When hole transport in AgErGe [P6̄2m] is calculated with hybrid DFT (HSE06), the S (300 K, doping 1e+18 cm⁻³) is -19 uV/K, the S (300 K, doping 1e+19 cm⁻³) is -19 uV/K, the S (300 K, doping 1e+20 cm⁻³) is -14 uV/K and the S (300 K, doping 1e+21 cm⁻³) is 25 uV/K.

When n-type conduction in TaMg₂N₃ [C2/c] is calculated with r²SCAN with spin–orbit coupling, the S (300 K, doping 1e+18 cm⁻³) is -510 uV/K, the S (300 K, doping 1e+19 cm⁻³) is -314 uV/K, the S (300 K, doping 1e+20 cm⁻³) is -136 uV/K and the S (300 K, doping 1e+21 cm⁻³) is -37 uV/K.

We ran r²SCAN with spin–orbit coupling on holes in Cs2Au2SnS4 [Fddd] and found that its S (300 K, doping 1e+18 cm⁻³) is 674 uV/K, its S (300 K, doping 1e+19 cm⁻³) is 476 uV/K, its S (300 K, doping 1e+20 cm⁻³) is 281 uV/K and its S (300 K, doping 1e+21 cm⁻³) is 104 uV/K.

We ran r²SCAN with spin–orbit coupling on n-type conduction in Cd₂YbSb₂ [P3̄m1] (remark: The undoped crystal's own electrons and holes change the coefficient by 10 μV/K or more up to 10²⁰ per cm³ at 300 K, up to 10²⁰ at 600 K and up to 10²¹ at 900 K, and the second set's often at heavier doping and lower temperature too. Those values hang on the overlap, and on giving electrons and holes the same relaxation time. r2SCAN can close a real gap) and found that its S (300 K, doping 1e+18 cm⁻³) is -46 uV/K, its S (300 K, doping 1e+19 cm⁻³) is -46 uV/K, its S (300 K, doping 1e+20 cm⁻³) is -45 uV/K and its S (300 K, doping 1e+21 cm⁻³) is -32 uV/K.

When n-type conduction in BiSO₄F [C2/m] is calculated with r²SCAN with spin–orbit coupling, the S (300 K, doping 1e+18 cm⁻³) is -576 uV/K, the S (300 K, doping 1e+19 cm⁻³) is -378 uV/K, the S (300 K, doping 1e+20 cm⁻³) is -190 uV/K and the S (300 K, doping 1e+21 cm⁻³) is -55 uV/K.

When hole transport in TiGa₂O₅ [P2₁] is calculated with r²SCAN with spin–orbit coupling, the S (300 K, doping 1e+18 cm⁻³) is 597 uV/K, the S (300 K, doping 1e+19 cm⁻³) is 399 uV/K, the S (300 K, doping 1e+20 cm⁻³) is 211 uV/K and the S (300 K, doping 1e+21 cm⁻³) is 84 uV/K.

We ran r²SCAN with spin–orbit coupling on electrons in NbFeSb [F-43m] (remark: The undoped crystal's own electrons and holes change the coefficient by 10 μV/K or more up to 10¹⁸ per cm³ at 600 K and up to 10¹⁹ at 900 K, and the second set's often at heavier doping and lower temperature too. Those values hang on the gap, and on giving electrons and holes the same relaxation time. HSE06 gives these bands a gap of 1.25 eV) and found that its S (300 K, doping 1e+18 cm⁻³) is -455 uV/K, its S (300 K, doping 1e+19 cm⁻³) is -261 uV/K, its S (300 K, doping 1e+20 cm⁻³) is -100 uV/K and its S (300 K, doping 1e+21 cm⁻³) is -25 uV/K.

We ran HSE06 with spin–orbit coupling on hole transport in MoCu₂O₄ [Fddd] and found that its S (300 K, doping 1e+18 cm⁻³) is 539 uV/K, its S (300 K, doping 1e+19 cm⁻³) is 342 uV/K, its S (300 K, doping 1e+20 cm⁻³) is 158 uV/K and its S (300 K, doping 1e+21 cm⁻³) is 44 uV/K.

When n-type conduction in CuSrSF [P4/nmm] is calculated with HSE06 with spin–orbit coupling, the S (300 K, doping 1e+18 cm⁻³) is -358 uV/K, the S (300 K, doping 1e+19 cm⁻³) is -173 uV/K and the S (300 K, doping 1e+20 cm⁻³) is -51 uV/K.

When electrons in Ba2Nb2O7 [Cmc21] is calculated with r²SCAN with spin–orbit coupling, the S (300 K, doping 1e+18 cm⁻³) is -565 uV/K, the S (300 K, doping 1e+19 cm⁻³) is -368 uV/K, the S (300 K, doping 1e+20 cm⁻³) is -182 uV/K and the S (300 K, doping 1e+21 cm⁻³) is -73 uV/K.

We ran HSE06 with spin–orbit coupling on n-type conduction in CsBF₄ [Pnma] and found that its S (300 K, doping 1e+18 cm⁻³) is -416 uV/K, its S (300 K, doping 1e+19 cm⁻³) is -224 uV/K and its S (300 K, doping 1e+20 cm⁻³) is -74 uV/K.

We ran r²SCAN with spin–orbit coupling on hole transport in Cu₃AsSeS₃ [Cm] (remark: The undoped crystal's own electrons and holes change the coefficient by 10 μV/K or more up to 10²⁰ per cm³ at 300 K, up to 10²¹ at 600 K and up to 10²¹ at 900 K, and the second set's often at heavier doping and lower temperature too. Those values hang on the overlap, and on giving electrons and holes the same relaxation time. r2SCAN can close a real gap. HSE06 gives these bands a gap of 0.39 eV) and found that its S (300 K, doping 1e+18 cm⁻³) is 34 uV/K, its S (300 K, doping 1e+19 cm⁻³) is 36 uV/K, its S (300 K, doping 1e+20 cm⁻³) is 53 uV/K and its S (300 K, doping 1e+21 cm⁻³) is 56 uV/K.

When holes in Na2Se2 [P63/mmc] is calculated with HSE06 with spin–orbit coupling, the S (300 K, doping 1e+18 cm⁻³) is 476 uV/K, the S (300 K, doping 1e+19 cm⁻³) is 286 uV/K, the S (300 K, doping 1e+20 cm⁻³) is 149 uV/K and the S (300 K, doping 1e+21 cm⁻³) is 87 uV/K.

We ran HSE06 with spin–orbit coupling on hole transport in Al₅AgSe₈ [P4̄2m] and found that its S (300 K, doping 1e+18 cm⁻³) is 629 uV/K, its S (300 K, doping 1e+19 cm⁻³) is 431 uV/K, its S (300 K, doping 1e+20 cm⁻³) is 233 uV/K and its S (300 K, doping 1e+21 cm⁻³) is 56 uV/K.

We ran r²SCAN with spin–orbit coupling on holes in Sc4Te5S [C2/m] (remark: The undoped crystal's own electrons and holes change the coefficient by 10 μV/K or more up to 10²¹ per cm³ at 300 K, up to 10²¹ at 600 K and up to 10²¹ at 900 K, and the second set's often at heavier doping and lower temperature too. Those values, of which some even have their sign reversed, hang on the overlap, and on giving electrons and holes the same relaxation time. r2SCAN can close a real gap) and found that its S (300 K, doping 1e+18 cm⁻³) is 11 uV/K, its S (300 K, doping 1e+19 cm⁻³) is 11 uV/K, its S (300 K, doping 1e+20 cm⁻³) is 11 uV/K and its S (300 K, doping 1e+21 cm⁻³) is 11 uV/K.

When n-type conduction in BiSrBS₄ [C2/m] is calculated with HSE06 with spin–orbit coupling, the S (300 K, doping 1e+18 cm⁻³) is -616 uV/K, the S (300 K, doping 1e+19 cm⁻³) is -418 uV/K, the S (300 K, doping 1e+20 cm⁻³) is -223 uV/K and the S (300 K, doping 1e+21 cm⁻³) is -51 uV/K.